Computed values

DFT (r2SCAN) gives Ba4 Pt3 in I4̄3d a field gradient Vzz (Ba) of -3.31 ×10²¹ V/m², a field gradient's asymmetry (Ba) of 0.00, a quadrupole coupling size (Ba) of 18.9 MHz and a highest NQR line (Ba) of 9.45 MHz.
DFT (r2SCAN) gives In1 Pd1 Y2 in P4/mmm a field gradient Vzz (Y) of 1.20 ×10²¹ V/m², a field gradient's asymmetry (Y) of 0.00, a field gradient Vzz (Pd) of 2.46 ×10²¹ V/m², a field gradient's asymmetry (Pd) of 0.00, a quadrupole coupling size (Pd) of 39.2 MHz and a highest NQR line (Pd) of 11.8 MHz.
DFT (r2SCAN) gives Ag1 Fe1 Zr2 in P4/mmm a field gradient Vzz (Zr) of 0.31 ×10²¹ V/m², a field gradient's asymmetry (Zr) of 0.00, a quadrupole coupling size (Zr) of 1.31 MHz, a highest NQR line (Zr) of 0.394 MHz, a field gradient Vzz (Fe) of 1.14 ×10²¹ V/m² and a field gradient's asymmetry (Fe) of 0.00.
r2SCAN+rVV10 predicts that C₈H₅F₂N₃S in P2₁/c has a field gradient Vzz (S) of 16.4 ×10²¹ V/m², a field gradient's asymmetry (S) of 0.87, a quadrupole coupling size (S) of 27.6 MHz and a highest NQR line (S) of 15.4 MHz.
r2SCAN+rVV10 gives Ac1 I1 Li1 N1 in R3m a field gradient Vzz (N) of -0.018 ×10²¹ V/m², a field gradient's asymmetry (N) of 0.00, a quadrupole coupling size (N) of 0.0090 MHz, a highest NQR line (N) of 0.0068 MHz, a field gradient Vzz (I) of 9.20 ×10²¹ V/m² and a field gradient's asymmetry (I) of 0.00.
DFT (r2SCAN) gives Ge3 Rh4 Sn1 Sr2 in P4̄m2 a field gradient Vzz (Sr) of 2.13 ×10²¹ V/m², a field gradient's asymmetry (Sr) of 0.30, a quadrupole coupling size (Sr) of 15.7 MHz, a highest NQR line (Sr) of 2.60 MHz, a field gradient Vzz (Sn) of -13.6 ×10²¹ V/m² and a field gradient's asymmetry (Sn) of 0.00.
DFT (r2SCAN) predicts that CrAl5 in P6322 has a field gradient Vzz (Cr) of 1.82 ×10²¹ V/m², a field gradient's asymmetry (Cr) of 0.14, a quadrupole coupling size (Cr) of 6.61 MHz and a highest NQR line (Cr) of 3.32 MHz.
DFT (r2SCAN) predicts that Ge1 La1 Sc1 in P4/nmm has a field gradient Vzz (La) of 2.24 ×10²¹ V/m², a field gradient's asymmetry (La) of 0.00, a quadrupole coupling size (La) of 11.2 MHz, a highest NQR line (La) of 2.39 MHz, a field gradient Vzz (Sc) of -0.38 ×10²¹ V/m² and a field gradient's asymmetry (Sc) of 0.00.
DFT (r2SCAN) predicts that Ga1 La2 Pt2 in C2/c has a field gradient Vzz (La) of 9.61 ×10²¹ V/m², a field gradient's asymmetry (La) of 0.88, a quadrupole coupling size (La) of 47.9 MHz, a highest NQR line (La) of 9.40 MHz, a field gradient Vzz (Ga) of -1.15 ×10²¹ V/m² and a field gradient's asymmetry (Ga) of 0.62.
r2SCAN+rVV10 gives Cu1 Sr1 Te3 Y1 in Pnma a field gradient Vzz (Cu) of -0.78 ×10²¹ V/m², a field gradient's asymmetry (Cu) of 0.32, a quadrupole coupling size (Cu) of 4.15 MHz and a highest NQR line (Cu) of 2.11 MHz.
r2SCAN+rVV10 gives Bi1 Cl3 Hg1 in P1̄ a field gradient Vzz (Bi) of -72.2 ×10²¹ V/m², a field gradient's asymmetry (Bi) of 0.12, a quadrupole coupling size (Bi) of 737 MHz and a highest NQR line (Bi) of 123 MHz.
DFT (r2SCAN) gives beta-TiFeH in Pmma a field gradient Vzz (Ti) of 0.69 ×10²¹ V/m², a field gradient's asymmetry (Ti) of 0.38, a quadrupole coupling size (Ti) of 4.11 MHz, a highest NQR line (Ti) of 0.868 MHz, a field gradient Vzz (Fe) of 0.41 ×10²¹ V/m² and a field gradient's asymmetry (Fe) of 0.47.